DFT results

Q: What does r2SCAN+D3(BJ) give for HfSnS₂Te₂ (No. 164) ((0001)-plane biaxial strain: +1%)?
A: The strain component in the direction normal to (0001) is -0.718 %.

Task: estimate the r²SCAN result for hcp Ru (No. 194) ((0001)-plane biaxial strain: +0.8%).
Answer: strain component in the direction normal to (0001) -0.471 %

Task: estimate the r²SCAN result for the vanadium germanide VGe₂ (No. 180) ((0001)-plane biaxial strain: +1%).
Answer: strain component in the direction normal to (0001) -0.355 %

Q: What does r2SCAN+D3(BJ) give for Hf₅S₂Se₆Te₂ (No. 156) ((0001)-plane biaxial strain: +2.4%)?
A: The strain component in the direction normal to (0001) is -1.198 %.

Task: estimate the r²SCAN result for the magnesium iridium oxide Mg₃IrO₆ (No. 148) ((0001)-plane biaxial strain: -1%).
Answer: strain component in the direction normal to (0001) 1.049 %

Task: estimate the r²SCAN result for KReBr6 (R-3) (-3% biaxial strain in the (0001) plane).
Answer: strain component in the direction normal to (0001) 2.664 %

Q: What does PBEsol give for La2Fe17 (R-3m) (-1% biaxial strain in the (0001) plane)?
A: The strain component in the direction normal to (0001) is 0.972 %.

Q: What does PBEsol give for the Eu-Ca compound EuCa₆ (No. 148) ((0001)-plane biaxial strain: +1.2%)?
A: The strain component in the direction normal to (0001) is -0.229 %.

Task: estimate the r²SCAN result for Pb2Y2ZnW2O12 (R-3) (+1% biaxial strain in the (0001) plane).
Answer: strain component in the direction normal to (0001) -0.883 %

Task: estimate the r2SCAN+D3(BJ) result for Zr3Se5Te (R3) (-1.5% biaxial strain in the (0001) plane).
Answer: strain component in the direction normal to (0001) 0.658 %

Q: What does HSE06+D3 give for the hafnium tin selenide HfSn₂Se₆ (No. 148) ((0001)-plane biaxial strain: -1%)?
A: The strain component in the direction normal to (0001) is 0.624 %.

Task: estimate the r²SCAN result for the barium gold zinc phosphide Ba₃Au₂Zn₂P₄ (No. 164) ((0001)-plane biaxial strain: -2%).
Answer: strain component in the direction normal to (0001) 1.637 %

Q: What does r²SCAN give for Ta2W3Mo2 (R-3m) (-1% biaxial strain in the (0001) plane)?
A: The strain component in the direction normal to (0001) is 1.202 %.

Task: estimate the r²SCAN result for In₅Al₃P₄Sb₄ (No. 160) ((0001)-plane biaxial strain: -0.8%).
Answer: strain component in the direction normal to (0001) 0.439 %

Q: What does r²SCAN give for the magnesium hafnium bismuth oxide Mg₂HfBiO₆ (No. 146) ((0001)-plane biaxial strain: -1.2%)?
A: The strain component in the direction normal to (0001) is 1.001 %.

Task: estimate the r2SCAN+D3(BJ) result for HfTe2 (P63mc) (-0.8% biaxial strain in the (0001) plane).
Answer: strain component in the direction normal to (0001) 0.428 %

Q: What does HSE06 give for SrMg₂Sb₂O₈ (No. 148) ((0001)-plane biaxial strain: +0.75%)?
A: The strain component in the direction normal to (0001) is -0.866 %.

Q: What does r2SCAN+rVV10 give for the tin telluride SnTe₂ (No. 186) ((0001)-plane biaxial strain: -1%)?
A: The strain component in the direction normal to (0001) is 1.877 %.

Task: estimate the r2SCAN+D3(BJ) result for Hf₂TaS₅Te (No. 156) ((0001)-plane biaxial strain: -0.8%).
Answer: strain component in the direction normal to (0001) 0.363 %

Q: What does r2SCAN+D3(BJ) give for 3R-TaS₂ (No. 160) ((0001)-plane biaxial strain: +1%)?
A: The strain component in the direction normal to (0001) is -0.244 %.

Q: What does r2SCAN+D3(BJ) give for Pt₅SSe₄Te₅ (No. 156) ((0001)-plane biaxial strain: +1%)?
A: The strain component in the direction normal to (0001) is -1.435 %.

Q: What does r2SCAN+rVV10 give for GeSb₆S₁₀ (No. 166) ((0001)-plane biaxial strain: +3%)?
A: The strain component in the direction normal to (0001) is -2.942 %.

Task: estimate the HSE06 result for the sodium barium vanadium fluoride NaBaVF₆ (No. 149) ((0001)-plane biaxial strain: +1%).
Answer: strain component in the direction normal to (0001) -1.198 %

Task: estimate the HSE06+D3 result for the zirconium tin platinum sulfide ZrSnPtS₆ (No. 156) ((0001)-plane biaxial strain: -0.5%).
Answer: strain component in the direction normal to (0001) 0.436 %